DFT results

When PbSi4C (space group Imm2) (-3.6% uniaxial strain along [010]) is calculated with r2SCAN meta-GGA, the N(E) within ~0.2 eV of EF is 0.246 states/eV per atom, the strain energy per atom is 11.63 meV atom⁻¹ and the applied uniaxial stress (σ > 0 for tension) is -5.614 GPa.

We ran TM on Hf2PdAu (space group Fm-3m) and found that its N(E) within ~0.2 eV of EF is 1.015 states/eV per atom and its mean magnitude of the group velocity on the Fermi surface is 4.416 10⁵ m/s.

We ran r²SCAN+rVV10 on CGeSi (space group Imm2) (-1.5% axial strain in the [100] direction) and found that its N(E) within ~0.2 eV of EF is 0.078 states/eV per atom, its strain energy per atom is 2.603 meV atom⁻¹ and its applied uniaxial stress (σ > 0 for tension) is -3.773 GPa.

We ran DFT (PBEsol) on InO4ScZr2 (space group Cmmm) and found that its N(E) within ~0.2 eV of EF is 0.415 states/eV per atom.

When Ba2O6YZr (space group C2/m) (+2.4% equibiaxial strain in (001), other strain components zero) is calculated with HSE06 hybrid DFT, the N(E) within ~0.2 eV of EF is 0.642 states/eV per atom, the strain energy per atom is 14.21 meV atom⁻¹ and the mean in-plane stress (negative in compression) is 5.877 GPa.

When ordered TiIn0.5Al0.5 (space group P4/mmm) is calculated with rVV10, the N(E) within ~0.2 eV of EF is 0.877 states/eV per atom and the mean magnitude of the group velocity on the Fermi surface is 2.957 10⁵ m/s.

When C5Si3Ta2 (space group P3m1) is calculated with DFT-LDA, the N(E) within ~0.2 eV of EF is 0.311 states/eV per atom.

When IrTi (space group P4/mmm) is calculated with r2SCAN meta-GGA, the N(E) within ~0.2 eV of EF is 0.898 states/eV per atom, the mean magnitude of the group velocity on the Fermi surface is 4.416 10⁵ m/s, the Drude plasma energy ħω_p averaged over directions is 6.207 eV, the ωp (basal plane) is 5.646 eV, the c-axis Drude plasma frequency is 7.199 eV and the directionally averaged resistivity–mean free path product is 6.736 10⁻¹⁶ Ω m².

When ScPtCu2 (space group P4/mmm) (at 10 GPa) is calculated with DFT (PBEsol), the N(E) within ~0.2 eV of EF is 0.630 states/eV per atom and the mean magnitude of the group velocity on the Fermi surface is 4.000 10⁵ m/s.

When Sb3GaP4 (space group P3m1) (on the lattice of In3GaP4) is calculated with DFT (PBEsol), the N(E) within ~0.2 eV of EF is 0.420 states/eV per atom.

We ran HISS+SOC on Al4IrSi2Sr (space group P4/mmm) and found that its N(E) within ~0.2 eV of EF is 0.174 states/eV per atom.

When HfAu5Al (space group P4/mmm) is calculated with M11-L, the N(E) within ~0.2 eV of EF is 0.630 states/eV per atom.

When InNiRuZr (space group F-43m) is calculated with r2SCAN meta-GGA, the N(E) within ~0.2 eV of EF is 0.727 states/eV per atom, the mean magnitude of the group velocity on the Fermi surface is 3.654 10⁵ m/s, the Drude plasma energy ħω_p averaged over directions is 4.376 eV and the directionally averaged resistivity–mean free path product is 10.19 10⁻¹⁶ Ω m².

We ran HSE06 hybrid DFT on ruthenium (space group R-3m) and found that its N(E) within ~0.2 eV of EF is 0.653 states/eV per atom and its mean magnitude of the group velocity on the Fermi surface is 6.831 10⁵ m/s.

We ran optB88-vdW on ordered W0.5Mo0.5Si0.5Ge1.5 (space group Cm) and found that its N(E) within ~0.2 eV of EF is 0.196 states/eV per atom.

When Ag2BaMgPd2 (space group P-3m1) is calculated with r²SCAN-L, the N(E) within ~0.2 eV of EF is 0.399 states/eV per atom.